Simulation summary

Compound & Symmetry & System & Theory & Remark & Spin density integrated over the atom's Voronoi cell [electrons] \\
\hline
monoclinic HfO2 & P21/c & Ba on Hf's site next to Ti on Hf's site, charge -1, spin 1/2, about C1 symmetry, nucleus: Hf with 7 O at 2.04 to 2.20 Å, 2.15 Å from the atom with the most spin & r²SCAN on HSE06 geometries & this charge is never the stable one & -0.007 \\
c-elemental silicon & - & Rh in an interstitial position, charge +1, spin 1, about Td symmetry, nucleus: Si with 4 Si at 2.35 to 2.36 Å, 4.54 Å from the atom with the most spin, mean of 12 alike & PBEsol on HSE06 geometries & not a gapped ground state in this method & 0.017 \\
sapphire (aluminum(III) oxide) & - & Cd substitutional on Al, charge +1, spin 1, about C3 symmetry, nucleus: Cd with 6 O at 2.04 to 2.15 Å, part of the defect, 2.15 Å from the atom with the most spin & r²SCAN on HSE06 geometries & - & 0.243 \\
3C-gallium monophosphide & - & Mg substitutional on Ga paired with a Mg substitutional on Ga, charge -1, spin 1/2, about C2v symmetry, nucleus: Ga with 4 P at 2.35 to 2.37 Å, 5.97 Å from the atom with the most spin, mean of 2 alike & DD-PBE0 on HSE06 geometries & probably depends on the cell's size & 0.009 \\
4H-carborundum & - & S substitutional on C, 4H polytype, charge +1, spin 1/2, on the hexagonal site of C, about Cs symmetry, nucleus: Si with 4 C at 1.88 to 1.90 Å, 2.72 Å from the atom with the most spin & PBEsol on HSE06 geometries & - & 0.049 \\
HfSiO4 & I41/amd & N on O's site next to P on Si's site, charge -1, spin 1/2, about C1 symmetry, nucleus: Hf with 8 O at 2.17 to 2.30 Å, with the most spin & r²SCAN on HSE06 geometries & this charge is never the stable one & 0.553 \\
beta-trisilicon tetranitride & P6$_3$/m & Ge substitutional on Si paired with a Ge substitutional on Si, charge -1, spin 1/2, about C1 symmetry, nucleus: Si with 4 N at 1.65 to 1.74 Å, 3.02 Å from the atom with the most spin & PBEsol on HSE06 geometries & this charge is never the stable one & 0.032 \\
diamond-cubic germanium & Fd$\bar{3}$m & Ge vacancy paired with substitutional Bi, at the measured lattice, charge 0, spin 1/2, about Cs symmetry, nucleus: Ge with 4 Ge at 2.44 to 2.46 Å, 4.18 Å from the atom with the most spin, mean of 2 alike & r²SCAN on HSE06 geometries & probably depends on the cell's size; sensitive to the k-mesh & 0.018 \\
ordered Hf$_{0.5}$Zr$_{0.5}$O$_2$ & Pc & W substitutional on Hf paired with a Si substitutional on Hf, polar orthorhombic phase, Hf and Zr in alternate (001) planes, charge +1, spin 1/2, about C1 symmetry, nucleus: W with 7 O at 1.87 to 2.36 Å, part of the defect and with the most spin & r²SCAN on HSE06 geometries & - & 0.729 \\
monoclinic zirconium(IV) oxide & - & Hf substitutional on Zr paired with a Cl substitutional on O, charge 0, spin 1/2, on the O site with 3 Zr at a mean 2.09 Å, about C1 symmetry, nucleus: Zr with 7 O at 2.06 to 2.29 Å, 5.58 Å from the atom with the most spin & r²SCAN on HSE06 geometries & - & 0.006 \\
zinc-blende Si$_{0.5}$Ge$_{0.5}$ & - & Ag substitutional on Si, an ordered alloy, charge 0, spin 1/2, about Cs symmetry, nucleus: Ge with 3 Si at 2.36 to 2.38 Å and 1 Ag at 2.47 Å, 4.09 Å from the atom with the most spin & DD-PBE0 on HSE06 geometries & not the lowest state that a search found; not HSE06's ground state; may be spin-contaminated; sensitive to the k-mesh & 0.110 \\
zircon (ZrSiO$_4$) & - & Y substitutional on Zr paired with an Al substitutional on Si, charge -1, spin 1/2, about Cs symmetry, nucleus: Al with 4 O at 1.70 to 1.80 Å, part of the defect, 1.8 Å from the atom with the most spin & PBEsol on HSE06 geometries & - & -0.005 \\